DFT results

Compound & Space group & Functional & Result \\
\hline
Li$_{3}$Ta$_{12}$O$_{31}$ & Pm & r2SCAN & number of 5d electrons per tantalum atom in filled states 2.3; band center ε_5d − E$_{F}$ of occupied Ta states -5.26 eV; number of 2p electrons per oxygen atom in filled states 4.9; band center ε_2p − E$_{F}$ of occupied O states -4.00 eV \\
K$_{5}$CoO$_{2}$Te & P4/mmm & r²SCAN+rVV10 & number of 5s electrons per tellurium atom in filled states 1.8; DOS-weighted average of E − E$_{VBM}$ over occupied Te 5s states -10.64 eV; number of 5p electrons per tellurium atom in filled states 5.3; DOS-weighted average of E − E$_{VBM}$ over occupied Te 5p states -2.22 eV \\
Ti12AuGa3 & Pmmm & r2SCAN & number of 3d electrons per titanium atom in filled states 3.0; band center ε_3d − E$_{F}$ of occupied Ti states -1.25 eV; number of 5d electrons per gold atom in filled states 9.4; band center ε_5d − E$_{F}$ of occupied Au states -5.69 eV; number of 4s electrons per gallium atom in filled states 1.2; band center ε_4s − E$_{F}$ of occupied Ga states -7.00 eV \\
Ni$_{4}$CuSb & C2/m & r2SCAN & number of 5p electrons per antimony atom in filled states 3.6; band center ε_5p − E$_{F}$ of occupied Sb states -5.37 eV \\
AgAuGa & P$\bar{6}$m2 & r2SCAN & number of 4p electrons per gallium atom in filled states 2.4; band center ε_4p − E$_{F}$ of occupied Ga states -3.99 eV \\
(H3O)2UF6 & C2/m & r²SCAN+rVV10 & number of 6d electrons per uranium atom in filled states 1.1; DOS-weighted average of E − E$_{VBM}$ over occupied U 6d states -6.27 eV; number of 5f electrons per uranium atom in filled states 2.7; DOS-weighted average of E − E$_{VBM}$ over occupied U 5f states -1.39 eV; number of 2p electrons per oxygen atom in filled states 5.0; DOS-weighted average of E − E$_{VBM}$ over occupied O 2p states -8.25 eV \\
C$_{20}$H$_{22}$Br$_{2}$I$_{2}$N$_{8}$O$_{4}$S$_{2}$ & P$\bar{1}$ & r²SCAN+rVV10 & number of 2p electrons per carbon atom in filled states 2.7; DOS-weighted average of E − E$_{VBM}$ over occupied C 2p states -5.26 eV; number of 1s electrons per hydrogen atom in filled states 0.6; DOS-weighted average of E − E$_{VBM}$ over occupied H 1s states -6.68 eV; number of 2p electrons per oxygen atom in filled states 4.8; DOS-weighted average of E − E$_{VBM}$ over occupied O 2p states -3.56 eV \\
skutterudite UPt$_{4}$Ge$_{12}$ & - & r2SCAN & number of 4s electrons per germanium atom in filled states 1.5; band center ε_4s − E$_{F}$ of occupied Ge states -8.29 eV; number of 4p electrons per germanium atom in filled states 2.6; band center ε_4p − E$_{F}$ of occupied Ge states -3.30 eV \\
SrAg4Al4 & I4/m & r2SCAN & number of 4d electrons per silver atom in filled states 9.8; band center ε_4d − E$_{F}$ of occupied Ag states -5.94 eV; number of 3p electrons per aluminum atom in filled states 2.6; band center ε_3p − E$_{F}$ of occupied Al states -3.57 eV \\
Rb$_{2}$AgAuBr$_{6}$ & I4/mmm & r²SCAN+rVV10 & number of 4p electrons per bromine atom in filled states 5.5; DOS-weighted average of E − E$_{VBM}$ over occupied Br 4p states -2.38 eV \\
Mn2Pd8Al & C2/m & r2SCAN & number of 3d electrons per manganese atom in filled states 5.4; band center ε_3d − E$_{F}$ of occupied Mn states -3.20 eV; number of 4d electrons per palladium atom in filled states 9.4; band center ε_4d − E$_{F}$ of occupied Pd states -2.80 eV; number of 3p electrons per aluminum atom in filled states 2.0; band center ε_3p − E$_{F}$ of occupied Al states -3.86 eV \\
Y$_{2}$AuZn & Pm & r2SCAN & number of 4d electrons per yttrium atom in filled states 2.3; band center ε_4d − E$_{F}$ of occupied Y states -1.92 eV; number of 5d electrons per gold atom in filled states 9.5; band center ε_5d − E$_{F}$ of occupied Au states -5.16 eV; number of 3d electrons per zinc atom in filled states 9.9; band center ε_3d − E$_{F}$ of occupied Zn states -7.33 eV \\